Calculated properties

Q: What does HSE06 give for PdTl2Cl6 (111) (Fm-3m) (film thickness 11.2 Å)?
A: The computed VBM–CBM gap is 2.47 eV.

Task: estimate the r2SCAN result for Hf2ZrAl (P4/mmm).
Answer: unit-cell parameter a 4.339 Å and lattice parameter c 4.342 Å

Q: What does HISS give for a Zn_Ga center in CrGaF4 (C2/c) (on 1 of 6 sublattice sites)?
A: The computed widest gap in the density of states around E_F is 1.980 eV, the computed occupied-unoccupied gap is 0.586 eV, the total magnetic moment per cell is 19 Bohr magnetons and the maximum atom-resolved spin moment is 3.082 Bohr magnetons.

Q: What does r2SCAN give for a neutral H_i center in K2Sb2SeTe3 (P1) (relative to the pure elements, supercell of 32 atoms)?
A: The E_form is 1.13 eV.